First-principles data

DFT-PBE run on Ni (space group Im-3m) finished: net magnetic moment μ = 0.56 μ_B/atom; vs experiment: Ni (bcc, Im-3m): saturation moment per atom = 0.52 μB (film, grown on GaAs(100), thickness up to 3.5 nm)